Simulation summary

At the PBEsol level, La2NiZnO6 (C2/m) shows an average electron effective mass of 1.18 mₑ.
At the rVV10 level, C₄H₁₆Cl₆N₂Pt (Immm) (remark: doubtful) shows an average electron effective mass of 1.52 mₑ.
According to HSE06, Cs6RbKAu4P4 (Cm) has an average electron effective mass of 0.37 mₑ.
According to r2SCAN, In₂AlPAs₂ (Pm) (ε_[001] = -1%, uniaxial) has an average electron effective mass of 0.08 mₑ.